r2SCAN+U gives NaCo(CO3)(PO4) [P21] an asymptotic Curie temperature of -15 K.
r²SCAN predicts that Ca3MgCu [P21/m] has a Bader volume averaged over Ca sites of 19.8 Å3, a Bader volume averaged over Mg sites of 63.0 Å3 and a Bader volume averaged over Cu sites of 33.8 Å3.
HSE gives Cs2MgBr4 [P21/m] a theoretical VBM–CBM gap of 5.39 eV.
r²SCAN gives intermetallic MgIn5 [#123] an imaginary dielectric function ε2 (interband only) at 3 eV of 4.3 and an imaginary dielectric function ε2 (interband only) at 5 eV of 0.87.